First-principles data

Calculations on TaSbO5 [Pm] (+1.2% uniaxial strain along [010]) with DFT-PBE (remark: without LO-TO splitting) yield a top zone-centre optical mode of 859 1/cm.